Simulation summary

| crystal | space group | theory | optical dielectric constant (real part, 633 nm) | absorptive part ε2 of the complex permittivity for 633 nm light |
|---|---|---|---|---|
| Au1 O6 Pt2 Zn1 | No. 65 | r²SCAN | 8.3 | 0.56 |